According to r²SCAN, Zn$_4$Au$_2$Ca in P4$_2$/mnm, no. 136 has a states at Fermi level with spin-orbit coupling of 0.30 per eV per atom.

According to r2SCAN+rVV10, SrMgSb2 in P4/nmm has a states at Fermi level with spin-orbit coupling of 0.18 per eV per atom.

At the r²SCAN level, Au$_4$PdTa in C2/m, no. 12 shows a states at Fermi level with spin-orbit coupling of 0.49 per eV per atom.

At the r²SCAN level, Sc4Bi2AsP in P2/m shows a states at Fermi level with spin-orbit coupling of 0.24 per eV per atom.